[r2SCAN] HfTiO4 [Pmmm] (remark: doubtful): average electron effective mass = 1.05 m_0
[WC] K₂ClBr [C2/m, #12], shear strain of +6.75% between the [100] and [010] directions: average electron effective mass = 0.41 m_0